DFT results

Task: estimate the PET-OMAD-S (machine-learned potential) result for Sc3In2N5 [C2/m].
Answer: compression modulus 184 GPa

Task: estimate the PET-OMat-S (machine-learned potential) result for tetragonal MnPtCo2 [#99].
Answer: compression modulus 182 GPa

Q: What does PET-MAD-S 1.6 (machine-learned potential) give for hexagonal CaZrAg2Pb2 [#189]?
A: The compression modulus is 68 GPa.

Task: estimate the AM05 result for β-GaN.
Answer: compression modulus 186 GPa
In experiments on GaN (wurtzite, P63mc), the bulk modulus is 187 GPa (bulk material, high-pressure X-ray diffraction).